Computed values

PbS (lead monosulfide) (Cmcm, No. 63), at 4 GPa / DFT-HSE06 / median ħω of optical transitions 3.775 eV
shcherbinaite (divanadium pentoxide) / DFT-r2SCAN / median ħω of optical transitions 5.909 eV